Q: What does SCAN0 give for potassium cyanide [#59]?
A: The calculated lowest direct bandgap is 8.201 eV.

Task: estimate the TASK result for silver(I) carbonate [#11] (10 GPa).
Answer: calculated lowest direct bandgap 2.130 eV

Experiment gives unstrained AgAlS2 (chalcopyrite, I-42d) a band gap of 3.13 eV.
Task: estimate the r2SCAN meta-GGA result for silver aluminium sulfide [#156] ((101̄0) biaxial strain, ε = +1%).
Answer: calculated lowest direct bandgap 2.259 eV

Task: estimate the DFT-LDA result for BeMg₃SeTe₃ [#8].
Answer: calculated lowest direct bandgap 1.899 eV